First-principles data

Ge6 Ni6 Y1 [No. 162], neutral v(Ni), 39-atom cell, from the pure elements / r2SCAN / formation energy 0.91 eV
N7 Nb2 Ti3 W2 [No. 156] / vdW-DF3-opt2 (remark: doubtful: it includes the strain energy of another functional's geometry) / formation energy per atom -1.32 eV/atom
Ge1 Ni6 Sc4 Sn3 [No. 6] / BEEF-vdW / density of electronic states g(E) within roughly 0.4 eV on either side of the Fermi level 0.683 states/eV per atom / energy relative to the composition-weighted average of Sc2Ni3Sn2 and Sc2Ni3Ge2 in their R3m forms 8.071 meV per atom
B6 Ni1 Ta8 [No. 12], far pair / TM / density of electronic states g(E) within roughly 0.4 eV on either side of the Fermi level 0.418 states/eV per atom
Na2RaAs2 [I4/mmm], P substituting for As, 1 in 18 / r2SCAN / energy of substitution 0.24 eV
Cd1 Hg1 Mg4 Se8 Zn2 [No. 6] / MACE-MPA-0 (machine-learned potential) / mean atomic volume 27.1 Å^3/atom
As2 Cu3 Fr3 [No. 166], Sb(As), 1 in 8 / r2SCAN+D3(BJ)-ATM / energy of substitution 0.29 eV
Ag1 Cu1 O2 [No. 194] / PBEsol+DMFT / maximum PM-phase persistent d-shell moment 0.592 Bohr magnetons / maximum instantaneous local moment of a d shell 1.009 Bohr magnetons
Cd1 S2 Te2 Zn3 [No. 6] / r2SCAN / calculated widest gap in the density of states around E_F 0.877 eV / calculated highest occupied to lowest unoccupied eigenvalue gap 0.877 eV
Sc4HfTiO10 [Cm], Hg substituting for Sc (site 1 of 4), 1 in 12 / r2SCAN+D3(BJ)-ATM / net spin magnetic moment per cell 1 Bohr magnetons / maximum local spin moment 0.294 Bohr magnetons
C4 Mo1 Nb1 Ti6 [No. 160], Pb(Ti) (site 1 of 2), 1 in 12 / r2SCAN / energy of substitution 3.50 eV
(100)-oriented Au1 I6 Tl1 surface [No. 12], 14.7 Å film / r2SCAN / E_surf 0.15 J/m²
(110)-oriented Pb3 S3 Se2 Sn2 surface [No. 107], 11.8 Å film / SCAN / CBM depth below vacuum 3.16 eV
Mg2CuGaS4 [I-42m], Pt substituting for Cu, 1 in 5 / rMS-RPBEl / net spin magnetic moment per cell 0.999 Bohr magnetons / maximum local spin moment 0.489 Bohr magnetons
Sr [No. 229], neutral O(i), 32-atom cell, from the pure elements / r2SCAN / formation energy -5.69 eV
Ga4 In2 Se1 Te5, nanosheet / r2SCAN (remark: doubtful) / IP 5.34 eV
(100)-oriented Cu3 Ni4 Zn1 surface [No. 139], 4.0 Å film / r2SCAN+rVV10 (remark: doubtful) / density of electronic states g(E) within roughly 0.2 eV on either side of the Fermi level 0.819 states/eV per atom
S3 Sc2 [No. 70] / PBEsol / calculated E_g 0.82 eV [experiment: band gap = 2.8 eV]
(0001)-oriented Co2 Sn3 surface [No. 194], 12.6 Å film / r2SCAN+rVV10 / calculated E_g 0.00 eV
O1-NiO2 [P-3m1], Cu substituting for Ni, 1 in 9 / PBEsol+SOC / net spin magnetic moment per cell 0.999 Bohr magnetons / maximum local spin moment 0.376 Bohr magnetons / largest single-atom μ_orb (magnitude) 0.026 Bohr magnetons
TaMoSi [Pnma], (100) surface, 13.6 Å film / PBEsol / density of electronic states g(E) within roughly 0.2 eV on either side of the Fermi level 0.731 states/eV per atom
Cu2 S3 Zr1 [No. 11], nanosheet, 3 layers / HSE06+D3 / calculated E_g 1.54 eV
Co1 Cu1 [No. 156] / v2-sregTM / density of electronic states g(E) within roughly 0.4 eV on either side of the Fermi level 0.649 states/eV per atom / spin polarization near the Fermi level -51.10 % / maximum local spin moment 1.731 Bohr magnetons
Al5 Co2 Ir3 [No. 12] / MACE-MPA-0 (machine-learned potential) / mean atomic volume 13.0 Å^3/atom